Simulation summary

Q: What does rev-vdW-DF2 give for MoTaS4 (P-6m2) (keeping the MoReS4 lattice)?
A: The mean distance to the nearest neighbour is 2.426 Å and the mean distance from the Ta site to its 6 nearest neighbours is 2.444 Å.

Task: estimate the SCAN result for MnSe (P6_3/mmc) (remark: not the ground state; doubtful: it relaxed to a cell whose proportions differ from the given one's by over 8%).
Answer: calculated band gap 0.1 eV
Experiment gives MnSe (NaCl type, Fm-3m) a band gap of 2.5 eV.

Q: What does BLYP give for corundum-type In2S3 (+1.6% isotropic strain within the (0001) plane)?
A: The lowest optical phonon at the zone centre (negative if imaginary) is 48.91 cm⁻¹.

Task: estimate the HSE06@PBE result for ordered AlP0.5Sb0.5 (R3m) (-1% isotropic strain within the (0001) plane).
Answer: calculated smallest direct gap 1.090 eV

Q: What does DFT (PBEsol) give for ordered K0.25Cs0.75Br0.25I0.25Cl0.5 (P4/mmm)?
A: The formation energy is -1.9 eV per atom.

Q: What does DFT (PBE) give for NaBiSSe (R3m)?
A: The density is 5.480 g/cm³, the mean distance to the nearest neighbour is 2.913 Å, the lattice constant a is 4.148 Å, the lattice constant c is 20.93 Å and the mean distance from the Bi site to its 6 nearest neighbours is 2.915 Å.

Task: estimate the hybrid DFT (HSE06) result for a sheet of PbSnSe2Te (remark: doubtful: this k-mesh is coarse for a metal).
Answer: work function 6.2 eV

Q: What does r2SCAN+rVV10 give for fluorite-type SnO2 (Fm-3m)?
A: The calculated smallest direct gap is 2.012 eV.
As measured, SnO2 (rutile, P42/mnm) has a band gap of 3.5 eV.

Q: What does PBE+U give for RbNa2Mn2F7 (I4/mmm)?
A: The volume is 15 Å³ per atom.

Q: What does PBE+D3(BJ) give for Bi-V?
A: The density of states within about 0.4 eV of the Fermi level is 0.680 states/eV per atom.

Q: What does r2SCAN+D3(BJ) give for CdZn2Te3 (P3m1)?
A: The calculated smallest direct gap is 1.445 eV.

Q: What does DFT (PBEsol) give for YGa3 (Pm-3m) (at 10 GPa)?
A: The lowest optical phonon at the zone centre (negative if imaginary) is 126.1 cm⁻¹.

Task: estimate the DFT (LDA) result for AsAl3B2N6 (P3m1) (remark: doubtful).
Answer: density of states within about 0.4 eV of the Fermi level 0.240 states/eV per atom

Task: estimate the r2SCAN+D3(BJ) result for ordered Hf0.25Ti0.75Se2 (Cm) (remark: doubtful: it includes the strain energy of another functional's geometry).
Answer: formation energy -1.2 eV per atom

Task: estimate the WC result for HfSnO4 (Cmmm) (ε_[001] = +2.4%, uniaxial).
Answer: calculated smallest direct gap 2.202 eV

Task: estimate the DFT (r2SCAN) result for NaLiSn4As4 (P2/m) (+1.6% biaxial strain in the (001) plane, other dimensions held).
Answer: density of states within about 0.2 eV of the Fermi level 0.301 states/eV per atom, energy relative to the unstrained cell 4.847 meV/atom and mean in-plane stress, positive in tension 1.825 GPa

Q: What does PET-OMAD-S (machine-learned potential) give for KLaHfTiO6 (F-43m) (at 8 GPa)?
A: The volume is 12 Å³ per atom.

Q: What does MACE-MPA-0 (machine-learned potential) give for LiFe2ZnAs2 (P4mm) (ε_[001] = -1%, uniaxial) (remark: without LO-TO splitting)?
A: The highest zone-center phonon is 400 cm⁻¹.

Task: estimate the DFT (PBE) result for ordered PbZr0.5Ti0.5O3 (I4mm) (remark: doubtful: it includes the strain energy of another functional's geometry).
Answer: formation energy -2.4 eV per atom

Task: estimate the rev-vdW-DF2 result for VMnFe4 (P-6m2) (+3% biaxial strain in the (0001) plane, other dimensions held) (remark: doubtful).
Answer: calculated band gap 0.0 eV

Task: estimate the MS2 result for K3NaTe2O6 (P-3).
Answer: hole mass (harmonic mean over directions) 2.144 m_e

Q: What does DFT (PBE) give for BaVO2S (Pmm2) (+1.5% uniaxial strain along [010])?
A: The volume is 18 Å³ per atom.

Q: What does HSE06@PBE give for Li2AgF3 (C2/m)?
A: The calculated smallest direct gap is 4.107 eV.

Q: What does EAM (force field) give for PdNi3 (Pmmm)?
A: The bulk modulus is 151 GPa.

Task: estimate the PET-MAD-S 1.6 (machine-learned potential) result for Tl2As2HfS6 (P-3).
Answer: lowest optical phonon at the zone centre (negative if imaginary) 35.32 cm⁻¹

Task: estimate the DFT (PBEsol) result for InAlO3 (C2/m) (remark: doubtful).
Answer: hole mass (harmonic mean over directions) 0.786 m_e

Q: What does PET-OMAD-S (machine-learned potential) give for HfNbSi2O8 (P2) (-3.6% uniaxial strain along [100])?
A: The energy relative to the unstrained cell is 7.352 meV/atom and the uniaxial stress, positive in tension is -6.136 GPa.

Q: What does vdW-DF-cx give for Ca2AgGe (P4/mmm) (remark: doubtful: it includes the strain energy of another functional's geometry)?
A: The formation energy is -0.5 eV per atom.

Task: estimate the PBE+U result for EuMn6Sn4Ge2 (P6/mmm).
Answer: formation energy -0.1 eV per atom

Q: What does CHGNet 0.3.0 (machine-learned potential) give for Ta3VO8 (P2/m)?
A: The shear modulus (Hill average) is 34.56 GPa, the Young's modulus (Hill average) is 95.83 GPa, the Poisson's ratio (Hill average) is 0.387, the longitudinal speed of sound in a polycrystal is 4.776 km/s, the transverse speed of sound in a polycrystal is 2.054 km/s and the elastic Debye temperature is 300.2 K.

Q: What does GW (G₀W₀@PBE) give for AlB3N4 (Pmm2) (under 4.5 GPa)?
A: The calculated smallest direct gap is 4.272 eV.

Q: What does DFT (PBEsol) give for Si3GeO8 (C2) (+3.38% shear strain between [010] and [001])?
A: The energy relative to the unstrained cell is 2.838 meV/atom and the shear stress is 1.807 GPa.